## Zn4Si (I-42m)
HSE06 results
calculated band gap: 0.0 eV

## Y4AsP2Se (P2/m), +0.75% biaxial strain in the (001) plane
HSE06 results
calculated band gap: 0.0 eV

## InSnAs (F-43m)
HSE06 results
calculated band gap: 0.0 eV

## PbGeSi4 (P3m1)
LDA results
calculated band gap: 0.0 eV

## Sc2BiSb5S12 (P1)
PBEsol results
calculated band gap: 1.5 eV

## ordered Cd0.75Zn0.25Se0.75Te0.25 (Pm), -2.4% biaxial strain in the (010) plane
optB88-vdW results
calculated band gap: 0.6 eV

## Sr2Sc2O5 (C2/m), on the lattice of Ba2Sc2O5
HSE06 results
calculated band gap: 4.8 eV

## ordered Sn0.4Ge0.2Si0.4 (R-3m), +1.6% biaxial strain in the (0001) plane, other dimensions held
HSE06 results
remark: doubtful
calculated band gap: 0.3 eV

## ordered Ba0.5Sr0.5 (Fd-3m)
HSE06 results
calculated band gap: 0.0 eV

## Sr2Mg3O5 (Immm), +0.8% uniaxial strain along [001]
LDA (VWN) results
calculated band gap: 1.8 eV

## LiNbO3-type MgTiO3
mTASK results
calculated band gap: 4.7 eV
experiment: MgTiO3 (R-3): band gap = 3.7 eV (298 K)

## Be4CdTe5 (I-4m2), +0.8% uniaxial strain along [001]
r2SCAN results
calculated band gap: 2.2 eV

## AlBN2 (P-4m2), +1.5% biaxial strain in the (110) plane
BLYP results
calculated band gap: 3.4 eV

## Mg5SSeTe3 (R3m), +1.6% uniaxial strain along [0001]
GW (G0W0@PBEsol) results
calculated band gap: 2.7 eV

## LaRu2Al2B (P4/mmm)
PBEsol+SOC results
calculated band gap: 0.0 eV

## Cs2AuCl (Cmcm)
WC results
calculated band gap: 0.8 eV